{"compound": "amorphous SiO2 with 4.1 OH per nm²", "system": "O atom (in Cl2HOSi; bonded to H and Si; donating an H bond to O) of the adsorbed product of the step O-SiCl3* + H2O → O-SiCl2(OH)* + HCl (earlier: SiCl4 binds at O-H and loses Cl as HCl), coverage 0.69 per nm²", "method": "r²SCAN ΔSCF on r²SCAN+rVV10 geometries", "remark": "not checked against measurements; one small patch, and a learned potential made the glass; the surface is metastable, as it has a lower form; the product may have lower forms", "core-level O 1s binding-energy shift (relative to O bonded to 2 H in gaseous H2O) [eV]": -1.59, "initial-state part of the O 1s shift (relative to O bonded to 2 H in gaseous H2O) [eV]": 0.58, "final-state (screening) part of the O 1s shift (relative to O bonded to 2 H in gaseous H2O) [eV]": -2.17}
{"compound": "(001)-oriented anatase TiO2 after surface hydroxylation (4.7 × 10¹⁴ terminal OH groups/cm²)", "system": "O atom (in C9H21O6Ti; bonded to H and O; donating an H bond to O) of the adsorbed product of the step O-Ti(OiPr)3* + O3 → O-Ti(OiPr)2(OCMe2-OOOH)* (earlier: Ti(OiPr)4 binds at O-H and loses OiPr as iPrOH), coverage 0.78 × 10¹⁴ cm⁻²", "method": "PBEsol ΔSCF on r²SCAN+rVV10 geometries", "remark": "not checked against measurements; the real surface's full reconstruction is left out; the product may have lower forms; less sure, as electrons probably drifted into a level that the hole pulls down", "core-level O 1s binding-energy shift (relative to O bonded to O in gaseous O3) [eV]": -2.65}
{"compound": "amorphous InGaZnO4 quenched at 270 K/ps", "system": "O atom (of a hydroxyl; neighbours Ga at 1.95 Å (which has 4 O), In at 2.29 Å (6 O); H at 0.974 Å; 0.97 Å from the defect) at interstitial H (charge -1; as a hydroxyl; nearest metals Ga at 2.4 Å, In at 2.5 Å, Zn at 2.6 Å, In at 2.7 Å and Zn at 2.7 Å)", "method": "LAK ΔSCF on r²SCAN geometries", "remark": "a learned potential made the glass; it may ionize in a larger cell; metals trap two of the electrons, and in HSE06 such forms are almost never as stable as charge +1; includes a lasting rearrangement of the glass; without the cell's charged background, about 0.2 eV higher per unit of positive charge", "core-level O 1s binding-energy shift (relative to its element's mean in the defect-free film) [eV]": 1.57}
{"compound": "m-hafnia", "system": "complex of a nitrogen interstitial defect and silicon on the hafnium site (N_{i}–Si_{Hf}), charge +3, atom: O with 1 N at 1.39 Å and 2 Hf at 2.18 to 2.37 Å, 1.4 Å from the defect", "method": "r²SCAN ΔSCF", "remark": "such values missed their lab check", "core-level O 1s binding-energy shift (relative to the same site in the perfect crystal) [eV]": 2.97, "core-level O 1s binding-energy shift (relative to the mean over O's sites in the perfect crystal) [eV]": 2.73, "initial-state part of the O 1s shift (relative to the same site in the perfect crystal) [eV]": 2.63, "final-state (screening) part of the O 1s shift (relative to the same site in the perfect crystal) [eV]": 0.34}
{"compound": "a-InGaO (In:Ga = 1:1)", "system": "O atom (neighbours Ga at 1.97 Å (which has 3 O), Ga at 1.98 Å (6 O), In at 2.08 Å (5 O), Ga at 2.28 Å (5 O); 2.54 Å from the defect) at an O vacancy holding two H (charge 0; as two H on metals; the missing O was bonded to 1 In and 2 Ga; nearest metals Ga at 1.9 Å, Ga at 2.0 Å, In at 2.2 Å, In at 3.5 Å and Ga at 3.7 Å)", "method": "r²SCAN ΔSCF", "remark": "not checked against measurements; a learned potential made the glass", "core-level O 1s binding-energy shift (relative to its element's mean in the defect-free film) [eV]": 0.39}
{"compound": "a-GaZnO (Ga:Zn = 1:1)", "system": "O atom (neighbours Ga at 1.93 Å (which has 5 O), Zn at 2.00 Å (5 O), Zn at 2.01 Å (4 O), Zn at 2.06 Å (4 O)), defect-free quenched configuration #2", "method": "LAK ΔSCF on r²SCAN geometries", "remark": "not checked against measurements; a learned potential made the glass", "core-level O 1s binding-energy shift (relative to its element's mean in the defect-free film) [eV]": -0.23}
{"compound": "amorphous Al2O3/amorphous InGaZn4O7 heterostructure", "system": "O atom (bonded to 1 Si at 1.65 Å and 2 Zn at 2.05 to 2.09 Å; bonded to the added Si; 1.5 Å into the amorphous InGaZn4O7 from the interface) at Si on Zn's site with added H (charge +3; 2.3 Å into the amorphous InGaZn4O7 from the interface) in a stack", "method": "r²SCAN ΔSCF on HSE06 geometries", "remark": "atoms' shifts narrowly missed their lab check; one small model of the interface; includes a wider rearrangement of the stack", "core-level O 1s binding-energy shift (relative to the same atom without the defect) [eV]": 1.99}
{"compound": "rhombohedral LAO", "system": "germanium on the aluminum site (Ge_{Al}), charge +1, atom: O with 1 Ge at 1.89 Å, 1 Al at 1.94 Å and 4 La at 2.55 to 2.90 Å, 1.9 Å from the defect", "method": "r²SCAN ΔSCF", "remark": "such values missed their lab check", "core-level O 1s binding-energy shift (relative to the perfect crystal) [eV]": 0.52, "initial-state part of the O 1s shift (relative to the perfect crystal) [eV]": 0.64, "final-state (screening) part of the O 1s shift (relative to the perfect crystal) [eV]": -0.12}
{"compound": "amorphous phase of In-Ga-Zn-O with 2:1:1 cation stoichiometry", "system": "O atom (neighbours In at 2.04 Å (which has 4 O), Zn at 2.07 Å (4 O), In at 2.10 Å (6 O), In at 2.11 Å (6 O)), defect-free quenched configuration #7", "method": "LAK ΔSCF on r²SCAN geometries", "remark": "not checked against measurements; a learned potential made the glass", "core-level O 1s binding-energy shift (relative to its element's mean in the defect-free film) [eV]": 0.21}
{"compound": "Mo(110), with half a layer of O in threefold hollows (2×1)", "system": "O atom (bonded to Ru) of intact adsorbed RuO4, coverage 0.89 per nm²", "method": "r²SCAN ΔSCF on r²SCAN+rVV10 geometries", "remark": "not checked against measurements; partly dissociated, with a bond stretched by over 18%; at best metastable, as a reacted form is lower; a bond of the surface opens", "core-level O 1s binding-energy shift (relative to O bonded to Ru in gaseous RuO4, after adding the adsorbate-free surface's work function) [eV]": -3.82, "initial-state part of the O 1s shift (relative to O bonded to Ru in gaseous RuO4, after adding the adsorbate-free surface's work function) [eV]": -0.22, "final-state (screening) part of the O 1s shift (relative to O bonded to Ru in gaseous RuO4, after adding the adsorbate-free surface's work function) [eV]": -3.60}
{"compound": "alpha-aluminum oxide", "system": "complex of an oxygen interstitial and germanium on the aluminum site (O_{i}–Ge_{Al}), charge -1, atom: O with 3 Al at 1.87 to 2.13 Å, 1 Ge at 1.88 Å and 4 O at 2.15 to 2.42 Å, part of the defect", "method": "r²SCAN ΔSCF", "remark": "such values missed their lab check", "core-level O 1s binding-energy shift (relative to the perfect crystal) [eV]": -1.50, "initial-state part of the O 1s shift (relative to the perfect crystal) [eV]": -1.06, "final-state (screening) part of the O 1s shift (relative to the perfect crystal) [eV]": -0.44}
{"compound": "amorphous In-Ga-Zn oxide (In:Ga:Zn = 5:1:3)", "system": "O atom (of those within 4 Å) whose 1s level changes most at interstitial H (charge -1)", "method": "HSE06 ΔSCF on r²SCAN geometries", "remark": "not checked against measurements; a learned potential made the glass; without the cell's charged background, about 0.2 eV higher per unit of positive charge; some sites include a lasting rearrangement of the glass; most sites probably have a lower form", "core-level O 1s binding-energy shift (relative to its element's mean in the defect-free film, mean over 16 sites) [eV]": -0.47, "core-level O 1s binding-energy shift (relative to its element's mean in the defect-free film, lowest of 16 sites) [eV]": -0.98, "core-level O 1s binding-energy shift (relative to its element's mean in the defect-free film, highest of 16 sites) [eV]": 0.43, "core-level O 1s binding-energy shift (relative to its element's mean in the defect-free film, mean over the 3 sites where it's bonded to 2 In and 2 Zn) [eV]": -0.54, "core-level O 1s binding-energy shift (relative to its element's mean in the defect-free film, mean over the 3 sites where it's bonded to 4 In) [eV]": -0.31}
{"compound": "Si(001) with an overlayer of SiO2", "system": "O atom (bonded to 2 Si at 1.62 to 1.65 Å with an angle of 137°; 2.2 Å from the defect's centre; 1.9 Å into the amorphous SiO2 from the interface) at a Si dangling bond (backed by three O) with added Cl (charge 0; 2.9 Å into the amorphous SiO2 from the interface) in a stack", "method": "HSE06 ΔSCF", "remark": "atoms' shifts narrowly missed their lab check; one small model of the interface", "core-level O 1s binding-energy shift (relative to the same atom without the defect) [eV]": 0.32}
{"compound": "cubic diamond (carbon)", "system": "substitutional oxygen (O_{C}), charge +2, atom: O with 4 C at 1.67 Å, part of the defect", "method": "HSE06 ΔSCF on r²SCAN geometries", "remark": "such values missed their lab check; less sure, as charge may have moved towards the hole", "core-level O 1s binding-energy shift (relative to interstitial O at charge 0) [eV]": 4.66}
{"compound": "adsorbate-free Cu(111)", "system": "O atom (bonded to N) of intact adsorbed NO, coverage 1.14 × 10¹⁴ cm⁻²", "method": "r²SCAN ΔSCF on r²SCAN+rVV10 geometries", "remark": "not checked against measurements", "core-level O 1s binding-energy shift (relative to O bonded to 2 H in gaseous H2O, after adding the adsorbate-free surface's work function) [eV]": -4.54, "initial-state part of the O 1s shift (relative to O bonded to 2 H in gaseous H2O, after adding the adsorbate-free surface's work function) [eV]": 2.21, "final-state (screening) part of the O 1s shift (relative to O bonded to 2 H in gaseous H2O, after adding the adsorbate-free surface's work function) [eV]": -6.75}
{"compound": "amorphous Al2O3/amorphous InGa3Zn2O8 heterostructure", "system": "O atom (bonded to 1 Ga at 1.87 Å, 1 Hf at 1.97 Å and 1 Zn at 2.01 Å; bonded to the added Hf; 1.4 Å into the amorphous InGa3Zn2O8 from the interface) at Hf on Ga's site with added H (charge +2; 2.5 Å into the amorphous InGa3Zn2O8 from the interface) in a stack", "method": "r²SCAN ΔSCF on HSE06 geometries", "remark": "atoms' shifts narrowly missed their lab check; one small model of the interface; includes a wider rearrangement of the stack", "core-level O 1s binding-energy shift (relative to the mean line inside the amorphous InGa3Zn2O8 without the defect) [eV]": -0.13}
{"compound": "amorphous In-Ga-Zn oxide (In:Ga:Zn = 3:1:2)", "system": "O atom (neighbours Ga at 1.82 Å (which has 4 O), Ga at 1.85 Å (4 O), In at 2.17 Å (5 O)), defect-free, quenched sample 5", "method": "LAK ΔSCF on r²SCAN geometries", "remark": "not checked against measurements; a learned potential made the glass", "core-level O 1s binding-energy shift (relative to its element's mean in the defect-free film) [eV]": 0.89}
{"compound": "AlN(0001) with three NH2 and one NH3 per four outermost Al atoms, one on each", "system": "O atom (in C2H3O2, which has no bond to the surface; bonded to C; accepting 2 H bonds from N; one of 2 alike) of reacted acetic acid (split into C2H3O2 (with no bond to the surface) and H (on N)), coverage 1.00 × 10¹⁴ cm⁻²", "method": "HSE06 ΔSCF on r²SCAN+rVV10 geometries", "remark": "not checked against measurements; the slab has an unscreened polarization field; other products may be lower", "core-level O 1s binding-energy shift (relative to O bonded to C in gaseous AcOH) [eV]": -3.70}
{"compound": "metal-insulator-metal stack (monoclinic HfO2(010), W(110) electrodes, O excess of 5.6 atoms/nm²)", "system": "O atom (bonded to 4 Hf at 2.12 to 2.39 Å; 3.5 Å from the defect's centre; 4.1 Å into the monoclinic HfO2(010) from the electrode's outer plane) at N on O's site (1.7 Å into the monoclinic HfO2(010) from the electrode's outer plane) in a stack", "method": "r²SCAN ΔSCF", "remark": "atoms' shifts narrowly missed their lab check; one small model of the interface; the shift's zero is unsure by a few tenths of an eV", "core-level O 1s binding-energy shift (relative to the mean line 3 to 5.5 Å from the metal in the monoclinic HfO2(010) without the defect) [eV]": 0.36}
{"compound": "adsorbate-free Ir(111)", "system": "O atom (in O2; bonded to O, and to 2 Ir of the surface) of reacted O3 (split into O2 (on Ir) and O (on Ir)), coverage 0.98 × 10¹⁴ cm⁻²", "method": "RPBE ΔSCF on r²SCAN+rVV10 geometries", "remark": "not checked against measurements; other products may be lower", "core-level O 1s binding-energy shift (relative to O bonded to 2 O in gaseous O3, after adding the adsorbate-free surface's work function) [eV]": -10.31}
{"compound": "bixbyite In2O3", "space_group": "Ia-3", "system": "vacancy of O next to a vacancy of O, charge +2, atom: O with 4 In at 2.14 to 2.24 Å, 2.7 Å from the defect", "method": "HSE06 ΔSCF on r²SCAN geometries", "remark": "such values missed their lab check", "core-level O 1s binding-energy shift (relative to the perfect crystal) [eV]": 0.94}
{"compound": "orthorhombic Hf0.5Zr0.5O2 slab between the (111) surfaces of two TiN electrodes, with a further 5.6 O atoms per square nanometre", "system": "added O atom (bonded to 6 Ti at 2.12 to 2.25 Å; 1.1 Å into the electrode from the electrode's outer plane that the polarization points towards) at O on N's site (1.1 Å into the electrode from the electrode's outer plane that the polarization points towards) in a stack", "method": "r²SCAN ΔSCF", "remark": "atoms' shifts narrowly missed their lab check; one small model of the interface; the oxide has a head-to-head domain wall; the shift's zero is unsure by a few tenths of an eV; includes this model's interface dipole", "core-level O 1s binding-energy shift (relative to the mean line 3 to 5.5 Å from the metal in the orthorhombic Hf0.5Zr0.5O2 without the defect) [eV]": 0.25}
{"compound": "hydroxylated (0001) surface of hexagonal La2O3 with 10.0 OH groups per nm²", "system": "O atom (in CH3O3S; bonded to S, and to La of the surface; accepting an H bond from O) of the adsorbed product of the step OH* + MeSO3H → O3SMe* + H2O, coverage 0.83 × 10¹⁴ cm⁻²", "method": "PBEsol ΔSCF on r²SCAN+rVV10 geometries", "remark": "its lab check passed, but had no case like this; one of several forms of this termination; the surface is metastable, as it has a lower form; the substrate's O line converged slowly; the product may have lower forms; a little less sure, as it converged slowly", "core-level O 1s binding-energy shift (relative to the substrate's own line) [eV]": 3.79}
{"compound": "rutile tin dioxide", "system": "vacancy on the oxygen sublattice (V_{O}), charge +2, atom: O with 3 Sn at 2.02 to 2.21 Å, 2.5 Å from the defect", "method": "PBEsol ΔSCF on r²SCAN geometries", "remark": "such values missed their lab check", "core-level O 1s binding-energy shift (relative to the perfect crystal) [eV]": 1.21}